Compound, Space group, Case, Functional, Remark, Result
Zn4SeTe3, R3m, +1.5% uniaxial strain along [0001], Stillinger-Weber (force field), -, "energy relative to the unstrained structure 1.431 meV atom⁻¹; uniaxial stress (+ tensile, − compressive) 1.168 GPa"
rocksalt niobium carbide, -, +1.5% biaxial strain in the (001) plane, PET-OMat-S (machine-learned potential), -, energy relative to the unstrained structure 9.772 meV atom⁻¹; average in-plane stress (tensile positive) 8.824 GPa
Ge3Si3N8, R3, -0.8% biaxial strain in the (10-10) plane, PET-OMat-S (machine-learned potential), -, energy relative to the unstrained structure 1.857 meV atom⁻¹; average in-plane stress (tensile positive) -3.534 GPa
BiSbTe3, -, "sheet, +0.75% uniaxial strain in its plane, at right angles to a shortest lattice vector", GGA-PBEsol, -, energy relative to the unstrained structure 0.249 meV atom⁻¹; uniaxial membrane stress (negative in compression) 0.413 N/m
niobium monoxide, Pm-3m, -2% biaxial strain in the (001) plane, MACE-MPA-0 (machine-learned potential), -, energy relative to the unstrained structure 17.77 meV atom⁻¹; average in-plane stress (tensile positive) -11.82 GPa
Nb2ZrPb3O9, Cmmm, +2.4% biaxial strain in the (001) plane, r²SCAN, doubtful, energy relative to the unstrained structure 17.34 meV atom⁻¹
Al5InN5Sb, P3m1, +1% biaxial strain in the (0001) plane, GGA-PBEsol, -, energy relative to the unstrained structure 2.388 meV atom⁻¹; average in-plane stress (tensile positive) 2.843 GPa
MoW2Ge3Si3, Cm, "+1.5% uniaxial strain along [001], other dimensions held", SevenNet-0 (machine-learned potential), -, "energy relative to the unstrained structure 2.511 meV atom⁻¹; uniaxial stress (+ tensile, − compressive) 3.586 GPa"
BiZnPbCl, P-6m2, +1% biaxial strain in the (0001) plane, rev-vdW-DF2, doubtful, energy relative to the unstrained structure 0.882 meV atom⁻¹
Sn3CuAu2, Cm, -2% biaxial strain in the (010) plane, GGA-PBEsol, -, energy relative to the unstrained structure 6.536 meV atom⁻¹; average in-plane stress (tensile positive) -2.639 GPa
CoRuTaTi, P4mm, +2% biaxial strain in the (110) plane, MACE-MPA-0 (machine-learned potential), -, energy relative to the unstrained structure 8.101 meV atom⁻¹; average in-plane stress (tensile positive) 4.368 GPa
Mg3CdS2Se2, Cmm2, +1.5% biaxial strain in the (001) plane, GGA-PBEsol, -, energy relative to the unstrained structure 1.392 meV atom⁻¹; average in-plane stress (tensile positive) 0.614 GPa